Computed values

1. C15b LaMgNi4: r2SCAN total magnetic moment per atom 0.12 μ_B/atom
2. KCoIrCl6 in C2: r2SCAN+U+rVV10 total magnetic moment per atom 0.33 μ_B/atom
3. C3H10Cu2N14 in P-1: r2SCAN+rVV10 total magnetic moment per atom 0.00 μ_B/atom
4. RbUO3 in Pm-3m: r2SCAN+U total magnetic moment per atom 0.00 μ_B/atom
5. RbKTcF6 in P-31c: r2SCAN total magnetic moment per atom 0.33 μ_B/atom
6. KTl3U2S6 in C2/m: r2SCAN+rVV10 total magnetic moment per atom 0.00 μ_B/atom
7. Sc6In2N in Fm-3m: r2SCAN total magnetic moment per atom 0.24 μ_B/atom
8. Ni3Mo2O8(SeO3) in P-1: r2SCAN+U total magnetic moment per atom 0.35 μ_B/atom
9. VMoPd4 in P4/mmm: r2SCAN total magnetic moment per atom 0.00 μ_B/atom
10. LiV3Cl8 in R-3m: r2SCAN+U+rVV10 total magnetic moment per atom 0.67 μ_B/atom
11. Y8RhPd2 in C2/m: r2SCAN total magnetic moment per atom 0.04 μ_B/atom
12. SrNb10SiO19 in P6_3: r2SCAN total magnetic moment per atom 0.00 μ_B/atom
13. Ba2YCr2F11 in P3_2: r2SCAN+U total magnetic moment per atom 0.50 μ_B/atom
14. TiFeSn in Pnma: r2SCAN total magnetic moment per atom 0.00 μ_B/atom
15. Y7Ni2Zn in P4/mbm: r2SCAN total magnetic moment per atom 0.07 μ_B/atom
16. ZrCr2CP in Cmcm: r2SCAN total magnetic moment per atom 0.14 μ_B/atom